DFT results

Q: What does ωB97M-V/SMD//B3LYP-D4 give for the second transition state (TS2) in the mechanism by which H3PO4 cleaves the Al–Sb bond of AlCl2(H2O)-SbH2 (a cluster representing AlSb) in water (3 further explicit waters, etchant at 1 mol/L, a path on which the metal first binds the new group; at this point: Al-Sb breaks and 2 H transfers)?
A: The Al-Sb Wiberg bond order (bond to the leaving group) is 0.62, the intrinsic atomic orbital charge on the central Al is 1.00 e and the intrinsic atomic orbital charge on the leaving Sb is 0.12 e.